{"compound": "WSe2 monolayer with 3 Se removed and 1 Au, 1 F and 2 W added (configuration 686846)", "method": "PBEsol", "E − E_initial [eV]": -5.28}
{"compound": "LuSc3N4", "space_group": "R-3m", "method": "DFT-r2SCAN", "compression modulus [GPa]": 205}